Compound; Symmetry; Case; Method; Remark; ΔEf [eV]
CdIn2GeN4; I-42m; neutral v_{N} defect, 32 atoms per supercell, pure elements as reference; PBEsol; -; 1.78
YAgAl2; C2/m; neutral v_{Y} defect (20-fold site), 36 atoms per supercell, pure elements as reference; PET-MAD-S 1.6 (machine-learned potential); -; 3.37
copper thiophosphate; P-43m; neutral S_{i} defect, 32 atoms per supercell, pure elements as reference; PBEsol; -; 1.93
Ga5Al3P2As6; Pm; neutral P_{Al} defect (site 3 of 3), 32 atoms per supercell, pure elements as reference; r²SCAN+D3(BJ); doubtful: it includes the strain energy of another functional's geometry; 3.13
YAuSi; P6_3/mmc; neutral v_{Y} defect, 24 atoms per supercell, pure elements as reference; PBEsol; -; 4.20
Hf2TaGe2; P4/mbm; neutral v_{Ta} defect, 30 atoms per supercell, pure elements as reference; SevenNet-0 (machine-learned potential); -; 1.10
Hf6Ir5Rh; P-1; neutral v_{Ir} defect (next to 7 Hf and 4 Ir), 24 atoms per supercell, pure elements as reference; HSE06; doubtful: it includes the strain energy of another functional's geometry; 2.67
copper antimony disulfide; P-1; neutral v_{Sb} defect, 32 atoms per supercell, pure elements as reference; HSE06; doubtful: it includes the strain energy of another functional's geometry; 2.76
NbW5Mo2; C2/m; neutral Nb_{W} defect (next to 2 Nb and 6 W), 24 atoms per supercell, pure elements as reference; HSE06; doubtful: it includes the strain energy of another functional's geometry; -0.21
HfTaSe; P4/nmm; neutral Se_{i} defect, 24 atoms per supercell, pure elements as reference; SevenNet-0 (machine-learned potential); doubtful: it includes the strain energy of another functional's geometry; 1.39
CdHg3ZnS5; Cm; neutral v_{S} defect (site 3 of 5), 30 atoms per supercell, pure elements as reference; r2SCAN; -; 1.41
Mn3Pd12Sb; P4/mmm; neutral v_{Mn} defect (site 1 of 2), 32 atoms per supercell, pure elements as reference; r2SCAN; -; 2.82
WMo3Se6Te2; P-6m2; neutral Xe_{i} defect, 36 atoms per supercell, pure elements as reference; OFR2; doubtful: it includes the strain energy of another functional's geometry; 2.63
RhAu2Bi4; C2/m; neutral Bi vacancy (site 1 of 3), 28-atom cell, from the pure elements; r²SCAN+SOC; doubtful: it includes the strain energy of another functional's geometry; 1.27
NaSr4B3N6; Im-3m; neutral Na_{i} defect, 28 atoms per supercell, pure elements as reference; HSE06; doubtful: it includes the strain energy of another functional's geometry; 4.11
BaSrMg4; F-43m; neutral Mg vacancy, 24-atom cell, from the pure elements; HSE06; doubtful: it includes the strain energy of another functional's geometry; 0.94